First-principles data

When Mn23C6 (space group Fm-3m) is calculated with DFT-LDA, the electronic DOS in a window of about ±0.4 eV centered on the Fermi energy is 1.325 states/eV per atom, the spin polarization near E$_F$ is 2.09 % and the maximum atom-resolved spin moment is 0.597 μB.